[PBE+D3(BJ)] CdI2-type Br2Mg in #164 (remark: doubtful): birefringence (ne − no) = -0.092
[GGA-PBEsol] zinc-blende CdS, at 4 GPa: birefringence (ne − no) = 0.000 [lab value: CdS (hexagonal, P63mc) at ambient pressure: size of the birefringence 0.023 (at 589 nm)]